First-principles data

When HfLi$_{2}$O$_{3}$ (space group C2/c) is calculated with r2SCAN+rVV10, the magnetic moment is 0.0 μB/atom.
When WTaKO$_{6}$ (space group R3m) is calculated with r²SCAN, the magnetic moment is 0.0 μB/atom.